Computed values

Ge3SSeTe (I4mm); PET-OMat-S (machine-learned potential); average volume per atom 24 Å³ per atom
TiNbGe2Si2 (F222); r²SCAN+rVV10; average DOS within approximately ±0.2 eV of the Fermi level 0.259 states/eV per atom
TaNbVN3 (P3m1); GGA-PBE; a 2.901 Å; lattice parameter c 8.431 Å; volumetric mass density 9.914 g/cm³; mean NN distance 2.170 Å
LuAl3O6 (R3), uniaxially strained by +1.6% along [1-100]; optB88-vdW; electron effective mass m* 0.39 m_e
lead indium niobate (P4/mmm); HSE06@PBE; computed band gap 2.9 eV
MoCo2 (Fd-3m), with the lattice vectors of NbCo2; PET-OMat-S (machine-learned potential); incompressibility 183 GPa
HfZrMoSe6, sheet; DFT-LDA; average DOS within approximately ±0.2 eV of the Fermi level 0.548 states/eV per atom; spin polarisation near the Fermi level 15.61 %; largest single-site spin moment (m_max) 1.009 μ_B
BaAl2HfO6 (P4/mmm); GGA-PBEsol; average volume per atom 10 Å³ per atom
Mg2PdZn (P4/mmm), -3% uniaxial strain along [110], other dimensions held; DFT-LDA (remark: doubtful); Fermi velocity averaged over the Fermi surface 9.498 10⁵ m/s; E_strain 8.242 meV per atom
Ti2P2As3I3 (Cm), uniaxially strained by -3% along [010]; PBE+D3(BJ); largest As–ligand distance in the first coordination shell 2.764 Å; mean transverse strain ε_trans 1.003 %
Ta2SiSe2, 2D slab; GGA-PBEsol; mean NN distance 2.548 Å; distance between the outermost atomic planes 6.105 Å; a 3.561 Å; ⟨dNN⟩ (Se site, 3-fold coordination) 2.635 Å
Pt3Fe (Cmmm), +4.5% biaxial strain in the (001) plane; GGA-PBEsol; a 5.677 Å; unit-cell parameter b 8.053 Å; lattice parameter c 2.665 Å; volumetric mass density 17.48 g/cm³; mean NN distance 2.665 Å; shortest Fe nearest-neighbour distance 2.665 Å; vs lab value: unstrained Pt3Fe (isoferroplatinum, Pm-3m): density 18.42 g/cm³ (calculated from X-ray cell)
W2PtS4Se2 (Cm); DFT-LDA (remark: doubtful: it includes the strain energy of another functional's geometry); formation enthalpy -0.5 eV per atom
PbLaAl2O6 (R32); SCAN; computed band gap 0.0 eV
aluminum antimonide (Pmmn), -0.8% biaxial strain parallel to (100); GGA-PBEsol; min. optical phonon freq. at Γ (imag. as negative) -30.38 cm-1
ordered In0.5Ga0.5Te (P-6m2); SevenNet-0+D3(BJ) (machine-learned potential); formation enthalpy -0.3 eV per atom